Within PET-MAD-S 1.6 (machine-learned potential), IrTe2 (#12) ((001) in-plane biaxial strain of +2%) is found to have an energy difference ΔE with respect to the unstrained lattice of 9.949 meV/atom and an average in-plane normal stress (+ tensile, − compressive) of 3.220 GPa. NaCl-type CsBr (-4.5% (001) biaxial strain, out-of-plane dimension fixed) was studied in MACE-MPA-0 (machine-learned potential), where its energy difference ΔE with respect to the unstrained lattice equals 21.80 meV/atom and its average in-plane normal stress (+ tensile, − compressive) equals -1.873 GPa. Within MACE-MPA-0 (machine-learned potential), LaCoP3 (#12) (remark: without LO-TO splitting) is found to have a highest optical phonon frequency at Γ of 460 cm^-1. Within revPBE, LiBiO3 (#167) is found to have a bulk modulus K of 86 GPa. ZnPbO2 (#99) (uniaxial strain ε = -1% along [100]) was studied in rev-vdW-DF2, where its c lattice constant equals 4.076 Å, its density equals 7.723 g/cc, its ⟨dNN⟩ equals 2.115 Å, its shortest O–neighbor distance in the first coordination shell equals 2.019 Å, its longest O bond length in the first coordination shell equals 2.048 Å and its mean ε_trans equals 0.528 %. Within optB88-vdW, Sb4NBr (P3m1) is found to have a volume per atom of 27 Å^3/atom. GdNiGa2Al2 (#63) was studied in PBE+U, where its cell length a equals 4.084 Å, its unit-cell edge length b equals 15.47 Å and its c lattice constant equals 6.679 Å. Within PET-OMAD-S (machine-learned potential), CPb3 (#6) (remark: without LO-TO splitting) is found to have a highest optical phonon frequency at Γ of 1619 cm^-1.